Computed values

the reaction CH3CH2OH* + Cl* → CH3CH2O* + HCl* on Mo(110) by optB88-vdW//rev-vdW-DF2 (remark: the same calculation in rev-vdW-DF2 missed its lab check) -> transition-state energy relative to the separately adsorbed reactants 1.26 eV
step from cyclo[C(C(C)(CH))CCC(CH₃)(O)CHCH]* and O* (initial state) to cyclo[C(C(C)₂)CCC(CH₃)(O)CHCH]* and OH* (final state) on the Ru(101̄1) facet by r²SCAN+rVV10//rev-vdW-DF2 (remark: the same calculation in rev-vdW-DF2 missed its lab check) -> transition-state energy relative to the separately adsorbed reactants 1.98 eV
cyclo[CH(O)CHCH₂CH₂CHCH]* + O* → cyclo[CH(O)CHCH₂CHCHCH]* + OH* on Rh(211) by r²SCAN+rVV10//rev-vdW-DF2 (remark: the same calculation in rev-vdW-DF2 missed its lab check; the slab's lower magnetic state isn't used) -> transition-state energy relative to the separately adsorbed reactants 1.01 eV
reaction Ir(acac)(CO)2* + O* → Ir(acac)(CO)* + CO2* on Ir(211), acac: acetylacetonate by r²SCAN+rVV10//rev-vdW-DF2 (remark: the same calculation in rev-vdW-DF2 missed its lab check; only an estimate, as no saddle converged) -> transition-state energy relative to the separately adsorbed reactants 1.99 eV